Computed values

Within r²SCAN, Ti4InGeN2(11-20) (P-6m2, hexagonal) (d_slab = 7.6 Å) is found to have an average nearest-neighbour interatomic distance of 2.203 Å, a slab thickness d between the centres of the outermost atoms of 6.391 Å and a minimum nearest-neighbour distance of 1.931 Å. A cobalt-for-molybdenum substitution (Co_Mo) in 2H-molybdenum(IV) sulfide (1 out of 8) was studied in MGGAC, where its net μ_spin per cell equals 3 Bohr magnetons and its max. atomic spin moment ms equals 1.956 Bohr magnetons. Within HSE03, a two-dimensional (2D) nanosheet of ZrSnPtS6 (Cm, monoclinic) (2-layer stack) is found to have an ionization potential of 6.90 eV. Within r²SCAN, TaMo4Se10 (P1, triclinic) is found to have a DOS within ~0.4 eV of EF of 0.334 states/eV per atom.